Ti6Nb2Pd3Pt [I4mm] / r2SCAN / mean atomic volume 16.1 Å³ per atom
Ba₃MoO₆ [C2/m, #12] / r2SCAN / CBM effective mass 0.88 m_0
MgCd2Zn2O5 [R3m], -2% biaxial strain in the (10-10) plane / SevenNet-0+D3(BJ) (machine-learned potential) / mean atomic volume 13.6 Å³ per atom
Pb₂ScTaO₆ [P4/mmm, #123] / HLE17 (remark: doubtful) / hole eff. mass (directional harmonic avg.) 0.647 m_0
BeCdSe₂ [Pmn2₁, #31] / r2SCAN (remark: doubtful) / hole eff. mass (directional harmonic avg.) 0.758 m_0
Y2CS [P63/mmc] / PET-MAD-S 1.6 (machine-learned potential) / lowest zone-centre optic mode frequency (negative when imaginary) 70.15 cm⁻¹
TaMo₂ [Cmmm, #65] / r2SCAN / calculated density 12.66 g/cm3 / nearest-neighbor distance averaged over all atoms 2.747 Å / cell parameter a 4.528 Å / b 13.54 Å / c 3.190 Å / mean Ta-site bond distance (CN = 8) 2.775 Å
LaRuBN [P4/nmm, #129] / PBEsol / elastic constant C33 303.4 GPa / elastic constant C44 72.25 GPa / ν (Hill average) 0.346 / polycrystalline P-wave velocity 5.802 km/s / polycrystalline transverse sound velocity 2.815 km/s / θD from elastic constants 393.9 K
CaZrCu₂ [P4/mmm, #123], same cell size and shape as CaZrIr₂ / LDA (VWN) / density of electronic states g(E) within roughly 0.2 eV on either side of the Fermi level 0.877 states/eV per atom
Cu₂Al₃ [P-3m1, #164] / r2SCAN-L / density of electronic states g(E) within roughly 0.2 eV on either side of the Fermi level 0.240 states/eV per atom
Pb2CdSnTe4 [R3m] / TASK / theoretical band gap Eg 0.69 eV
CaSc₂Au₃ [P4/mmm, #123] / rev-vdW-DF2 / mean atomic volume 20.6 Å³ per atom
CsTiO₆Br [P312, #149], same cell size and shape as CsTiO₆I / r2SCAN+D3(BJ) / theoretical minimum vertical band gap 1.395 eV
Ni₈LiCu₃ [P-3m1, #164] / r2SCAN / density of electronic states g(E) within roughly 0.4 eV on either side of the Fermi level 0.914 states/eV per atom / degree of spin polarisation around EF -65.38 % / largest normal-mode wavenumber at the simulation cell's Brillouin-zone center 463.1 cm⁻¹ / highest spin moment of any atom 0.681 μ_B / mixing energy relative to Ni₂Cu and Ni₂Li in the P-3m1 structure -17.53 meV/atom
SnSiGe3O9 [C2] / HISS (remark: doubtful) / hole eff. mass (directional harmonic avg.) 2.683 m_0
Y2Zn3Al [Cm] / LDA / mean atomic volume 18.8 Å³ per atom